Computed values

Q: What does r²SCAN+rVV10 with HSE06 band edges give for Fm-3m ThN(100) on R-3m B(10-11) (remark: this method failed a lab check: a barrier's change between two metals on one substrate)?
A: The ΦBn is 1.80 eV and the ΦBp is 0.26 eV.